DFT results

According to r2SCAN meta-GGA, W₃Al₂Li₂TeO₁₆ in P1 has an electronic permittivity by r2SCAN of 4.20.
According to r2SCAN meta-GGA, monoclinic AlNbO4 in C2/m has an electronic permittivity by r2SCAN of 3.90.
At the r2SCAN meta-GGA level, MgHgS2 in P-4m2 shows an electronic permittivity by r2SCAN of 7.20.
At the r2SCAN meta-GGA level, Mg3Sn3Sb2I12 in P3m1 shows an electronic permittivity by r2SCAN of 6.01.
According to r2SCAN meta-GGA, CdK₆As₂Se in R3̄m has an electronic permittivity by r2SCAN of 4.04.
At the r2SCAN meta-GGA level, Ga₂Cu₂Ca₅As₄S₂ in R3̄m shows an electronic permittivity by r2SCAN of 9.65.
According to r2SCAN meta-GGA, WYO₄ in P1̄ has an electronic permittivity by r2SCAN of 4.84.
At the r2SCAN meta-GGA level, PbIn₆HfB₈O₂₄ in R3̄ shows an electronic permittivity by r2SCAN of 3.59.